Calculations on tetragonal potassium chloroaurate (KAuCl₄) (space group I4/mcm) with DFT (LDA) yield an electron effective mass of 0.72 m₀.
Calculations on a sheet of MoSSe (space group P63mc) (1 layer) with DFT (LDA) yield an electron effective mass of 0.54 m₀.
Calculations on monoclinic H₄MnO₂BrCl (space group Cm) with DFT (LDA) (remark: not the ground state; doubtful) yield an electron effective mass of 2.16 m₀.
Calculations on monoclinic Cd₃HgMgSe₅ (space group Cm) with GLLB-SC yield an electron effective mass of 0.10 m₀.